Computed values

- MgHf₃Co₄ intermetallic (R3̄m, #166): r2SCAN meta-GGA mean imaginary part of the interband dielectric function from 800 to 2500 nm 16
- LaNi2Si2N (I4/mmm): r2SCAN meta-GGA mean imaginary part of the interband dielectric function from 800 to 2500 nm 22